Simulation summary

Formula; Symmetry; Functional; Result
K2NpGeSe4; P2/m, no. 10; HSE06; computed smallest direct gap 1.44 eV
Cu11Sb3; Amm2, no. 38; r²SCAN; "free-carrier plasma frequency 4.59 eV; r.m.s. Fermi speed 7.21 ×10⁵ m/s; ρ0λ product 17.8 ×10⁻¹⁶ Ω m²; ħω_p,min 3.64 eV; plasma frequency along the direction where it is highest 5.69 eV; electrical resistivity times electron mean free path (ρ·λ) for transport along the best axis 13.0 ×10⁻¹⁶ Ω m²"